triclinic Cr$_{3}$Fe$_{2}$O$_{12}$ (space group P$\bar{1}$)
functional: r2SCAN+U
energy separation to the next valence band of the same spin: 0.04 eV

orthorhombic BeGdCsTe$_{3}$ (space group Cmcm)
functional: r2SCAN+rVV10
energy separation to the next valence band of the same spin: 0.02 eV

rhombohedral Mo$_{2}$O$_{3}$ (dimolybdenum trioxide) (space group R$\bar{3}$c)
functional: r2SCAN+U
energy separation to the next valence band of the same spin: 0.09 eV

Cl4KTlV (space group I4mm)
functional: r2SCAN+U+rVV10
energy separation to the next valence band of the same spin: 0.00 eV

monoclinic FeCo$_{3}$Ca$_{6}$O$_{12}$ (space group C2)
functional: r2SCAN+U
energy separation to the next valence band of the same spin: 0.04 eV

rhombohedral Dy$_{3}$CeK$_{4}$S$_{8}$ (space group R$\bar{3}$m)
functional: r2SCAN+rVV10
energy separation to the next valence band of the same spin: 2.04 eV
energy separation between the spin-up and spin-down valence-band maxima: 2.01 eV

F6H6O2U (space group C2/m)
functional: r2SCAN+rVV10
energy separation to the next valence band of the same spin: 0.14 eV

tetragonal AgCl$_{2}$F$_{2}$ (space group P4/mbm)
functional: r2SCAN+rVV10
energy separation to the next valence band of the same spin: 0.53 eV